Calculated properties

[DFT (r2SCAN)] interstitial H in amorphous InGaZnO4, mean over O sites bonded to 2 In + 2 Ga (remark: a learned potential made the glass; not checked against measurements): ΔE_site relative to the average oxygen site (charge +1) = 0.36 eV